First-principles data

formula, symmetry, functional, result
GaCsSe2, C2/c, DFT-HSE06, theoretical least direct gap 3.54 eV
Na3B3C20, Pm-3n, DFT-r2SCAN, volume 6.5 Å³ per atom